## AuGe2Se2 (space group C2/m)
r²SCAN+rVV10 results
plasma frequency: 2.24 eV
rms Fermi velocity: 4.41 ×10⁵ m/s
resistivity times mean free path: 49.5 ×10⁻¹⁶ Ω m²
lowest plasma frequency: 1.10 eV
highest plasma frequency: 3.02 eV
resistivity times mean free path along best axis: 31.1 ×10⁻¹⁶ Ω m²

## CaCuMnTe3 (space group P2_1/m)
r²SCAN+rVV10 results
elastic constant (C44): 24.4 GPa
elastic constant (C55): 16.5 GPa
elastic constant (C66): 27.2 GPa
elastic constant (C15): -1.5 GPa
elastic constant (C25): -4.1 GPa
elastic constant (C35): 0.4 GPa